Calculated properties

compound & system & functional & remark & result \\
\hline
In-Zn-O in the amorphous phase (In:Zn at. ratio 5:1) & O atom (bonded to 3 In and 1 Zn; 2.89 Å from the defect) at an O vacancy holding one H (charge -1; as H on metal; the missing O was bonded to 3 In; nearest metals In at 1.9 Å, In at 2.0 Å, In at 2.4 Å, In at 2.7 Å and Zn at 4.0 Å) & LAK on r²SCAN geometries & such values missed their lab check; a learned potential made the glass; the structure isn't a minimum in HSE06; it may ionize in a larger cell; metals trap two of the electrons, and in HSE06 such forms are almost never as stable as charge +1 & ¹⁷O NMR quadrupolar coupling parameter C_Q 1.18 MHz \\
amorphous TiO2 with 4.1 OH per nm² & reaction HfCp(OMe)3 → Hf(C5H5)(OMe)2* + OMe* (HfCp(OMe)3 = (cyclopentadienyl)trimethoxohafnium), 1.46 nm² cell & optB88-vdW//r²SCAN+rVV10 & not checked against measurements; one patch of a glass that a learned potential made & ΔE, separated reactants → adsorbed products -1.76 eV \\
Cu₂O(100) model of the Cu native oxide, with 5.6 bridging OH sites per nm² & RuO4 adsorbed, 1.43 nm² cell & rev-vdW-DF2//r²SCAN+rVV10 & not checked against measurements; an electron probably moves on adsorption; its electronic state is in doubt & molecular ΔE_ads (negative for binding) -1.49 eV \\
amorphous In-Ga-Zn oxide (In:Ga:Zn = 2:2:1) & O atom (bonded to 2 In and 1 Zn at 1.89 to 2.06 Å), defect-free, quenched sample 6 & r²SCAN with semicore states & such values missed their lab check; a learned potential made the glass & ¹⁷O NMR quadrupolar coupling parameter C_Q 5.44 MHz \\
Si–N bond cleavage in Si(NH₂)₃-NHSi(CH₃)₃ (a cluster model of SiCN) by HF together with H₃O⁺ in aqueous solution & 3 further explicit waters, etchant at 1 mol/L, its parts already together, associative path & ωB97M-V/SMD//B3LYP-D4 & this method missed its lab check & ΔG_RC relative to isolated reactants (T = 25 °C) -48.7 kJ mol⁻¹; G_rel of the 1st TS (forming Si–F bond, 25 °C, zero at separated reactants) -30.1 kJ mol⁻¹; G(first intermediate, adduct) − G(separated reactants) at 25 °C -117.3 kJ mol⁻¹; free energy of the second transition state (formation of the Si–O bond) relative to the isolated reactants at 25 °C -66.4 kJ mol⁻¹; ΔG(IM2) relative to isolated reactants (adduct, T = 25 °C) -92.9 kJ mol⁻¹; free energy of the third transition state (2 hydrogen transfers) relative to the isolated reactants at 25 °C -73.6 kJ mol⁻¹ \\
non-crystalline InGaZnO₄ formed by cooling at 3 kelvin per picosecond & O atom (bonded to 1 In, 1 Ga and 2 Zn; 3.11 Å from the defect) at an O vacancy holding one H (charge +1; as H on metal; the missing O was bonded to 1 In, 1 Ga and 2 Zn; nearest metals Ga at 1.9 Å, Zn at 2.1 Å, Zn at 2.5 Å, In at 2.6 Å and Ga at 3.5 Å) & HSE06 on r²SCAN geometries & such values missed their lab check; a learned potential made the glass & ¹⁷O NMR quadrupolar coupling parameter C_Q 2.41 MHz \\
Cl⁻ formation from gaseous SiClBr₂ by electron-induced ion-pair dissociation, leaving SiBr₂⁺ & - & ωB97M-V//ωB97X-D3(BJ) & not checked against measurements & thermochemical threshold E_th(0 K) 8.44 eV \\
amorphous multicomponent oxide with In, Ga and Zn cations in a mole ratio of 5:1:3 & O atom (bonded to 3 In and 1 Zn; 3.83 Å from the defect) at interstitial H (charge +1; as a hydroxyl; nearest metals Zn at 2.3 Å, Zn at 2.6 Å, In at 2.6 Å, In at 2.6 Å and Ga at 2.8 Å) & DFT (r2SCAN) & not checked against measurements; a learned potential made the glass; without the cell's charged background, about 0.2 eV higher per unit of positive charge; with the core hole its sign may differ & O 1s binding energy shift in the initial-state approximation, relative to the O mean in the pristine film 0.21 eV; initial-state chemical shift of the O 1s XPS binding energy from the same atom's defect-free value 0.17 eV \\